Calculated properties

PBEsol run on Zr2CS MAX phase in P6_3/mmc, No. 194, at 7.5 GPa finished: density of states within about 0.2 eV of the Fermi level = 0.185 states/eV per atom
r2SCAN run on RuCo in Pm-3m, No. 221 finished: density of states within about 0.2 eV of the Fermi level = 0.747 states/eV per atom, mean Fermi velocity = 4.519 10⁵ m/s, spin polarisation near the Fermi level = -43.85 %, largest spin moment on one atom = 2.278 μB
PBE run on Sc4COCl4, sheet finished: density of states within about 0.2 eV of the Fermi level = 0.302 states/eV per atom
PBEsol run on Mn6ZnAlC2 in P4/mmm finished: density of states within about 0.2 eV of the Fermi level = 0.814 states/eV per atom, spin polarisation near the Fermi level = -39.33 %, largest spin moment on one atom = 2.303 μB
PBEsol run on Sn in P6_3/mmc, No. 194 finished: density of states within about 0.2 eV of the Fermi level = 0.062 states/eV per atom
PBEsol run on ordered TaTiSi1.5Ge0.5 in Pm, No. 6 finished: density of states within about 0.2 eV of the Fermi level = 0.439 states/eV per atom
LAK run on ZrTaW2N4 in P2/m, No. 10, at 2.5 GPa finished: density of states within about 0.2 eV of the Fermi level = 0.472 states/eV per atom
LDA run on ordered ReS1.5Se0.5, freestanding sheet finished: density of states within about 0.2 eV of the Fermi level = 0.241 states/eV per atom
PBEsol run on WCo2Cu in P3m1, No. 156 finished: density of states within about 0.2 eV of the Fermi level = 1.090 states/eV per atom, mean Fermi velocity = 2.702 10⁵ m/s, spin polarisation near the Fermi level = -43.30 %, largest spin moment on one atom = 1.585 μB
PBEsol run on NaSn2As2 in R-3m, No. 166, -0.5% biaxial strain in the (0001) plane finished: density of states within about 0.2 eV of the Fermi level = 0.312 states/eV per atom, energy relative to the unstrained cell = 0.470 meV/atom, mean in-plane stress, positive in tension = -0.560 GPa
PBE run on karelianite (V2O3), +3% uniaxial strain along [0001], other dimensions held (remark: doubtful) finished: density of states within about 0.2 eV of the Fermi level = 0.334 states/eV per atom, spin polarisation near the Fermi level = 35.27 %
PBE run on HfTaSi4 in F222, No. 22 finished: density of states within about 0.2 eV of the Fermi level = 0.216 states/eV per atom
PBE+D3(BJ) run on SbTaBi2Br2 in P-6m2, No. 187 finished: density of states within about 0.2 eV of the Fermi level = 0.473 states/eV per atom
SCAN run on B2 ScRu in Pm-3m, No. 221 finished: density of states within about 0.2 eV of the Fermi level = 0.775 states/eV per atom, mean Fermi velocity = 6.044 10⁵ m/s
PBEsol run on LaPd2As2 in I4/mmm finished: density of states within about 0.2 eV of the Fermi level = 0.318 states/eV per atom
optB88-vdW run on TiNbSi2 in Immm, No. 71, -3.6% uniaxial strain along [010] finished: density of states within about 0.2 eV of the Fermi level = 0.555 states/eV per atom, mean Fermi velocity = 5.075 10⁵ m/s
PBEsol run on LaPt2GePb in Pmm2, No. 25 finished: density of states within about 0.2 eV of the Fermi level = 0.575 states/eV per atom
AM05 run on rutile NbO2 in P42/mnm finished: density of states within about 0.2 eV of the Fermi level = 0.497 states/eV per atom
WC run on Ru2PtAgAl in I4mm, No. 107, +4.5% uniaxial strain along [110], other dimensions held finished: density of states within about 0.2 eV of the Fermi level = 1.220 states/eV per atom, uniaxial stress, positive in tension = 12.62 GPa
PBEsol run on Hg4PbSiP4 in Amm2, No. 38, at 2 GPa (remark: doubtful) finished: density of states within about 0.2 eV of the Fermi level = 0.258 states/eV per atom
PBE run on Fe2PtNi5 in Pmmm, No. 47 finished: density of states within about 0.2 eV of the Fermi level = 0.802 states/eV per atom, spin polarisation near the Fermi level = -56.44 %, largest spin moment on one atom = 2.985 μB
optB88-vdW run on CdSn2CuO4 in P4mm, No. 99, at 2 GPa (remark: doubtful) finished: density of states within about 0.2 eV of the Fermi level = 0.207 states/eV per atom
r2SCAN run on AgCu2Al2 in R3m finished: density of states within about 0.2 eV of the Fermi level = 0.272 states/eV per atom
LDA (VWN) run on MnTe in P6_3/mmc, No. 194 (remark: doubtful) finished: density of states within about 0.2 eV of the Fermi level = 0.464 states/eV per atom